DFT results

| Formula | Theory | Remark | Minimum adatom–Co distance at the TS of the lowest-barrier hop [Å] | Height above the topmost atom of the clean surface at the saddle point of the lowest-barrier hop [Å] | Bader charge in the transition state (TS) of the easiest hop [e] | Magnitude of the adatom's Hirshfeld magnetic moment (spin only) at the easiest hop's transition state [Bohr magnetons] |
|---|---|---|---|---|---|---|
| Cu monomer on a monolayer of Co strained pseudomorphically to Rh(111) | PBEsol | the added element's arrangement is assumed | 2.29 | 1.68 | -0.07 | 0.09 |